DFT results

Crystal; Symmetry; System; Theory; Remark; Result
SnGeN2; P63/mmc; -; PET-OMat-S (machine-learned potential); -; heat of formation 0.41 eV/atom
K2BeO2; I4/mmm; -; MACE-MPA-0 (machine-learned potential); without LO-TO splitting; ω_max(Γ) 1424 cm-1
Ta3V; P2/m; -; PBEsol+DMFT; -; "highest long-lived on-site d-electron moment in the paramagnetic (PM) phase 0.598 μ_B; maximum equal-time d-shell moment 1.970 μ_B; ratio of the quasiparticle effective mass to the band mass 1.231"
Lu3Zn2Ga; P4/mmm; lattice fixed to that of Y3Zn2Ga; DFT-HSE06; -; electronic density of states near the Fermi level (within about 0.2 eV) 0.481 states/eV per atom